Simulation summary

[r²SCAN+rVV10] Ru(0001), with a quarter layer of O in hcp hollows (2×2), band of the rock of CH3 bonded to C (mixed with the twist of CH2 bonded to C and Zn; the highest in wavenumber of 4 such; one mode per cell) at the reacting site after the step ZnEt2 → ZnEt* + Et*, cell area 1.0 nm² (remark: not checked against measurements; the product may have lower forms): IR intensity per cell from the dynamic dipole normal to the surface = 0.0 km/mol
[rev-vdW-DF2] (101) surface of α-cristobalite SiO2 with 4.9 Q³ silanols/nm², band of the antisymmetric Si-O stretch of O bonded to two Si (one mode per cell) at the reacting site after the step O-SiMe3* + SiCl4 → O-SiCl3* + SiMe3Cl (earlier: SiMe3(NMe2) binds at O-H and loses NMe2 as HNMe2), cell area 1.6 nm² (remark: not checked against measurements; the product may have lower forms): IR intensity per cell from the dynamic dipole normal to the surface = 370 km/mol
[rev-vdW-DF2] hydroxylated alpha-Al2O3 (0001) carrying 15.3 × 10¹⁴ bridging OH/cm², band of the bend of OH bonded to two Al (the highest in wavenumber of 3 such; one mode per cell) at the reacting site after the step O-H* + (O)2MoF4* → (O)3MoF3* + HF (earlier: MoF6 binds at O-H and loses F as HF, then the grafted group loses F as HF to another O-H), cell area 1.4 nm² (remark: not checked against measurements; the product may have lower forms): IR intensity per cell from the dynamic dipole normal to the surface = 6.2 km/mol
[GGA-PBEsol] Si(100)-(2×1), with one OH and one H on each dimer, and every OH on the same side of the row, band of the Mo-Cl stretch of Cl bonded to Mo (mixed with the skeletal bend at Mo bonded to Cl and three O; one mode per cell) at the reacting site before the step O-H* + O-MoO2Cl* → (O)2MoO2* + HCl (earlier: MoO2Cl2 binds at O-H and loses Cl as HCl), 1.2 nm² cell (remark: not checked against measurements; another conformer than in r2SCAN+rVV10): IR intensity per cell from the dynamic dipole normal to the surface = 30 km/mol
[rev-vdW-DF2] (0001) surface of β-Si3N4 bearing 6.0 NH2 and 6.0 NH per square nanometer, band of the bend of NH bonded to two Si (the higher in wavenumber of 2 such; one mode per cell) at the reacting site before the step N-H* + N-Hf(NH2)3* → (N)2Hf(NH2)2* + NH3 (earlier: HfCl4 binds at N-H and loses Cl as HCl, then NH3 replaces the grafted group's Cl with NH2, releasing HCl (three times)), cell area 1.5 nm² (remark: not checked against measurements): IR intensity per cell from the dynamic dipole normal to the surface = 0.0 km/mol
[GGA-PBEsol] amorphous InGaZnO4 surface carrying 6.9 × 10¹⁴ OH/cm², band of the Ga-O stretch of O bonded to Ga and Si (one mode per cell) at the reacting site before the step O-SiH2(NHtBu)* + H2O → O-SiH2(OH)* + tBuNH2 (earlier: SiH2(NHtBu)2 binds at O-H and loses NHtBu as tBuNH2), cell area 1.2 nm² (remark: not checked against measurements; one small patch, and a learned potential made the glass; rough, from few k-points): in-plane IR intensity per cell (x + y) = 53 km/mol
[GGA-PBEsol] Mo(110) with no preadsorbed species, band of the antisymmetric C-H stretch of CH3 bonded to N (2 modes per cell) at the reacting site before the step NMe2* → NMe* + CH3* (earlier: NMe2 is adsorbed alone), cell area 1.1 nm² (remark: not checked against measurements): IR intensity per cell from the dynamic dipole normal to the surface = 1.5 km/mol
[GGA-PBEsol] GaN(10-10) with 1 ML NH2 atop surface Ga and 1 ML H atop surface N (one per site), band of the N-H stretch of weakly hydrogen-bonded NH bonded to three Ga (one mode per cell) at the reacting site after the step N-H* + SiMe3(NMe2) → N-SiMe3* + HNMe2, cell area 1.0 nm² (remark: not checked against measurements; another conformer than in r2SCAN+rVV10; the product may have lower forms; rough, from few k-points): in-plane IR intensity per cell (x + y) = 130 km/mol
[r²SCAN+rVV10] bare Ir(111), band of the umbrella of CH3 bonded to Pt (the higher in wavenumber of 2 such; one mode per cell) at the reacting site after the step Pt(MeCp)Me3 → C9H15Pt* + H* (Pt(MeCp)Me3 dissociates at a C-H bond of the ring's methyl), 1.0 nm² cell (remark: not checked against measurements; the product may have lower forms): IR intensity per cell from the dynamic dipole normal to the surface = 40 km/mol
[rev-vdW-DF2] Ge(100)-2×1 saturated with one SH and one H per dimer (SH groups aligned on one side of the row), band of the Ge-H stretch of GeH bonded to three Ge (one mode per cell) at the reacting site before the step S-H* + MoO2Cl2 → S-MoO2Cl* + HCl, cell area 1.3 nm² (remark: not checked against measurements): IR intensity per cell from the dynamic dipole normal to the surface = 12 km/mol
[rev-vdW-DF2] hydroxylated m-HfO2(001) with 7.6 bridging OH/nm², band of the Hf-O stretch of O bonded to three Hf (mixed with the antisymmetric Hf-O stretch of O bonded to three Hf; the lower in wavenumber of 2 such; one mode per cell) at the reacting site after the step O-H* + O-HfCl3* → (O)2HfCl2* + HCl (earlier: HfCl4 binds at O-H and loses Cl as HCl; one surface proton had also moved), cell area 1.1 nm² (remark: not checked against measurements; the product may have lower forms; less sure, as it couples to atoms that were held): IR intensity per cell from the dynamic dipole normal to the surface = 0.1 km/mol